Pb3S2Se in Immm, no. 71, (010) surface plane, 6.0 Å thick film by r²SCAN+rVV10 -> E_vac − E_CBM 2.7 eV